{"formula": "PtSiSb", "sg": "Pbca, No. 61", "xc": "r2SCAN", "root-mean-square displacement of platinum atoms along a at 298 K [Å]": 0.059, "rms displacement u_rms of Pt along [010] at T = 298 K [Å]": 0.060, "root mean square atomic displacement (Pt, ∥ c, 298 K) [Å]": 0.058, "root-mean-square displacement of silicon atoms along a at 298 K [Å]": 0.068, "rms displacement u_rms of Si along [010] at T = 298 K [Å]": 0.069, "root mean square atomic displacement (Si, ∥ c, 298 K) [Å]": 0.075}
{"formula": "Ba3Bi2RuO9", "sg": "P-1, No. 2", "xc": "r2SCAN", "root-mean-square displacement of ruthenium atoms along a at 298 K [Å]": 0.060, "rms displacement u_rms of Ru along [010] at T = 298 K [Å]": 0.062, "root mean square atomic displacement (Ru, ∥ c, 298 K) [Å]": 0.062, "root-mean-square displacement of oxygen atoms along a at 298 K [Å]": 0.124, "rms displacement u_rms of O along [010] at T = 298 K [Å]": 0.128, "root mean square atomic displacement (O, ∥ c, 298 K) [Å]": 0.121}
{"formula": "SrVSi2O6", "sg": "C2/c, No. 15", "xc": "r2SCAN+U", "root-mean-square displacement of silicon atoms along a at 298 K [Å]": 0.060, "rms displacement u_rms of Si along [010] at T = 298 K [Å]": 0.066, "root mean square atomic displacement (Si, ∥ c, 298 K) [Å]": 0.060, "root-mean-square displacement of oxygen atoms along a at 298 K [Å]": 0.082, "rms displacement u_rms of O along [010] at T = 298 K [Å]": 0.082, "root mean square atomic displacement (O, ∥ c, 298 K) [Å]": 0.079}
{"formula": "TbAgTe2", "sg": "P-42_1m, No. 113", "xc": "r2SCAN+rVV10", "root mean square atomic displacement (Ag, ∥ c, 298 K) [Å]": 0.162, "rms displacement of Ag perpendicular to c at 298 K [Å]": 0.158, "root mean square atomic displacement (Tb, ∥ c, 298 K) [Å]": 0.107, "rms displacement of Tb perpendicular to c at 298 K [Å]": 0.108, "root mean square atomic displacement (Te, ∥ c, 298 K) [Å]": 0.109, "rms displacement of Te perpendicular to c at 298 K [Å]": 0.110}
{"formula": "Bi2W3O10(TeO3)2", "sg": "C2/c, No. 15", "xc": "r2SCAN", "root-mean-square displacement of bismuth atoms along a at 298 K [Å]": 0.091, "rms displacement u_rms of Bi along [010] at T = 298 K [Å]": 0.097, "root mean square atomic displacement (Bi, ∥ c, 298 K) [Å]": 0.085, "root-mean-square displacement of tungsten atoms along a at 298 K [Å]": 0.076, "rms displacement u_rms of W along [010] at T = 298 K [Å]": 0.067, "root mean square atomic displacement (W, ∥ c, 298 K) [Å]": 0.074}
{"formula": "La2CuFeO6", "sg": "R-3, No. 148", "xc": "r2SCAN+U", "root mean square atomic displacement (O, ∥ c, 298 K) [Å]": 0.101, "rms displacement of O perpendicular to c at 298 K [Å]": 0.088}
{"formula": "EuFeTeO6", "sg": "P-31c, No. 163", "xc": "r2SCAN+U", "root mean square atomic displacement (O, ∥ c, 298 K) [Å]": 0.088, "rms displacement of O perpendicular to c at 298 K [Å]": 0.083}
{"formula": "Cs3LaI6", "sg": "P4_2/m, No. 84", "xc": "r2SCAN+rVV10", "root mean square atomic displacement (Cs, ∥ c, 298 K) [Å]": 0.239, "rms displacement of Cs perpendicular to c at 298 K [Å]": 0.187, "root mean square atomic displacement (La, ∥ c, 298 K) [Å]": 0.152, "rms displacement of La perpendicular to c at 298 K [Å]": 0.150, "root mean square atomic displacement (I, ∥ c, 298 K) [Å]": 0.243, "rms displacement of I perpendicular to c at 298 K [Å]": 0.190}